DFT results

Within r2SCAN molecular dynamics, a recoiling Mo atom in MoS2 (2H polytype, bonded to 6 S, 150-atom cell at 0 K, at r2SCAN+rVV10's lattice, kicked along [0.69 0.31 -1 -0.51], 31° from pointing at a bonded neighbour, on a line that passes 1.2 Å from the S atom 2.1 Å ahead, one trajectory after a recoil of 22.6 eV) is found to have a potential energy over the perfect crystal's (at 67.83 fs) of 16.03 eV, a potential energy over the perfect crystal's (at 101.31 fs) of 15.02 eV, a potential energy over the perfect crystal's (at 152.15 fs) of 17.33 eV, a potential energy over the perfect crystal's (at 228.12 fs) of 14.69 eV, a potential energy over the perfect crystal's (at 339.46 fs) of 14.97 eV and a potential energy over the perfect crystal's (at 509.32 fs) of 12.68 eV.
Within r2SCAN+rVV10//rev-vdW-DF2, dissociation of adsorbed cyclo[CH(CH3)CH2CH2CH2CH2] into cyclo[C(CH3)CH2CH2CH2CH2]* and H* on Ir(100) (remark: the same calculation in rev-vdW-DF2 missed its lab check) is found to have an activation barrier from the adsorbed reactant of 0.52 eV and an energy of the transition state relative to the gas-phase reactant of -0.51 eV.